Sc3SeS (001) [No. 129] was studied in r²SCAN+D4, where its work function φ equals 3.89 eV.
Within r2SCAN meta-GGA, Ba2CeYTi2N6 [No. 2] is found to have a modulus of rigidity (G) of 46 GPa and a Young's modulus E of 118 GPa.
LiMn2FeO6 (001) [No. 12] was studied in r²SCAN+U, where its surface energy σ equals 0.32 J/m2.
Within r²SCAN+rVV10, ScAgC6Te2 [No. 11] is found to have a mass density of 4.77 g cm⁻³, a decomposition energy (negative if stable) of 61 meV atom⁻¹, a crystal binding energy relative to isolated atoms of 6.18 eV per atom and a density of states at the Fermi level of 0.01 per eV per atom.
Within r2SCAN meta-GGA, alpha′-Ga2S3 [No. 9] is found to have an electronic part of the relative permittivity at the r²SCAN level of 5.57. When Ga2S3 (γ, F-43m) is measured, the electronic permittivity is 5.8 (298 K, infrared reflectivity).
Within r²SCAN+rVV10, NaCuReCl6 [P21] is found to have a largest atomic magnetic moment of 1.73 Bohr magnetons, a net magnetization of 0.00 T and an energy advantage of parallel spin alignment over the best alternative arrangement of -13 meV per magnetic atom.
MgScVO4 [No. 91] was studied in r2SCAN meta-GGA, where its modulus of rigidity (G) equals 73 GPa and its Young's modulus E equals 190 GPa.
Ti5As4 [No. 193] was studied in r2SCAN meta-GGA, where its modulus of rigidity (G) equals 71 GPa and its Young's modulus E equals 182 GPa.
Within r2SCAN meta-GGA, NaBa4Lu3H6O6 [No. 148] is found to have an average volume per atom of 17.2 Å3/atom.
Within r2SCAN meta-GGA, Ba2C3 (110) [No. 58] is found to have a surface energy σ of 0.49 J/m2.
Within r2SCAN meta-GGA, HfTi2N3 (010) [No. 62] is found to have a work function φ of 2.47 eV.
MnPt4 [No. 65] was studied in r2SCAN meta-GGA, where its bulk modulus K equals 235 GPa.
Within r2SCAN meta-GGA, FeIrAl2 [No. 139] is found to have an average volume per atom of 13.1 Å3/atom.
Na5O2(OH) [No. 36] was studied in HSE06 hybrid DFT, where its calculated minimum direct band gap equals 3.63 eV.
Within r2SCAN meta-GGA, Pt4In [No. 123] is found to have a modulus of rigidity (G) of 63 GPa and a Young's modulus E of 173 GPa.
Within r2SCAN meta-GGA, Ta3NbNi2 (101) [No. 42] (nonmagnetic calculation) is found to have a surface energy σ of 2.84 J/m2.
Within r2SCAN meta-GGA, the (120) surface of Y13HfGe7Se7 [P-1] (remark: on (120), next to Ge and Hf) is found to have an activation barrier E_a for H2(ads) dissociation calculated with the r2SCAN functional of 0.47 eV, a r²SCAN barrier height E_b for dissociative chemisorption of gaseous H2 of 0.26 eV, a DFT-r2SCAN energy of side-by-side H2 dissociation products of 0.26 eV and a r2SCAN saddle-point energy for H2 dissociation of 0.26 eV.
Within the study of adsorption in HSE06+D4 (starting from r²SCAN's structures), InAl4 (001) [No. 166] is found to have an O* adsorption energy ΔE_ads (hybrid DFT, HSE06+D4) of 0.70 eV.
Within r²SCAN+rVV10, La2Y [I4/mmm] (no spin) is found to have a formation energy of 0.05 eV per atom.
Bi2WO6 [No. 150] was studied in HSE06 hybrid DFT, where its calculated energy gap equals 3.04 eV.
Within r2SCAN meta-GGA, Hf3Hg2N2 (0001) [No. 166] is found to have a work function φ of 4.50 eV.
MgZn2Be2Te5 (102) [No. 5] was studied in r2SCAN meta-GGA, where its surface energy σ equals 0.36 J/m2.
Within r2SCAN meta-GGA, KTl3Cr2V2F12 [No. 115] is found to have a largest atomic magnetic moment of 3.06 Bohr magnetons, a net magnetization of 0.00 T and an energy advantage of parallel spin alignment over the best alternative arrangement of -30 meV per magnetic atom.
Li2Mg5BeIn2Te10 [P1] was studied in r²SCAN+rVV10, where its formation energy equals -0.84 eV per atom.